First-principles data

compound  symmetry  case  method  remark  result
MgHg₃Te₄  P4̄3m  Hg-on-Te antisite defect, optimal growth conditions for forming the defect  r²SCAN+rVV10 with HSE06 band edges  -  ΔEf(q = +2) with the Fermi energy at the VBM 0.27 eV; ΔEf(q = 0) with the Fermi energy at the VBM 1.33 eV; ΔEf(q = -1) with the Fermi energy at the VBM 2.72 eV; ΔEf(q = -2) with the Fermi energy at the VBM 3.45 eV
PtAs2  Pa-3  Si on As's site, in the growth that favours it most  r²SCAN with HSE06 band edges  -  ΔEf(q = 0) with the Fermi energy at the VBM 0.50 eV; ΔEf(q = -1) with the Fermi energy at the VBM 0.51 eV
AgHg₂AlSe₄  I4̄2m  Se vacancy defect, optimal growth conditions for forming the defect  r²SCAN+rVV10 with HSE06 band edges  further charges may be stable  ΔEf(q = +2) with the Fermi energy at the VBM 0.43 eV; ΔEf(q = 0) with the Fermi energy at the VBM 1.27 eV
Mg₂CdZnO₄  I4̄2m  Al at the Zn position, optimal growth conditions for forming the defect  r²SCAN with HSE06 band edges  further charges may be stable  ΔEf(q = +1) with the Fermi energy at the VBM -2.44 eV; ΔEf(q = 0) with the Fermi energy at the VBM 0.47 eV